First-principles data

At the rev-vdW-DF2 level, SiHI2 adspecies on the Si termination of NbSi2(10-12) (remark: some starts fell apart, so it may be short-lived) shows a nearest-neighbour Si_ads–Nb_surf distance of 2.57 Å, a nearest-neighbour I_ads–Si_surf distance of 3.11 Å, a nearest-neighbour I_ads–Nb_surf distance of 3.13 Å, a longest iodine-silicon bond length in the adsorbate of 2.68 Å and a silicon–hydrogen bond length in the adsorbate of 1.50 Å.